Computed values

With HSE06, we obtain for a substitutional silicon defect (Si_C) near the SiO<sub>2</sub>-on-SiC interface (4H polytype, (1-100) plane) (d = 0.2 Å from interface 1 into a-SiO<sub>2</sub>, first shell 1 O / 3 Si) (remark: one site in one model; shallow levels aren't counted) a stable charge with the Fermi level at the VBM of 4H-SiC of 1 e and a stable charge with the Fermi level at the CBM of 4H-SiC of 0.00 e.